| compound | case | theory | mean bond length from Ge to the ligand's phosphoryl O [Å] | mean bond length from Ge to water [Å] | number of hydrogen bonds donated to the outer waters | number of hydrogen bonds accepted from the outer waters |
|---|---|---|---|---|---|---|
| aqueous [Ge(H2PO4)(H2O)2]⁺ | trigonal pyramidal, singlet, ligand bound by 1 phosphoryl O, protonated at phosphoryl O ×2; ligand, in any protonation state: phosphate | B3LYP-D4/C-PCM with 12 explicit outer waters | 1.936 | 2.017 | 5 | 4 |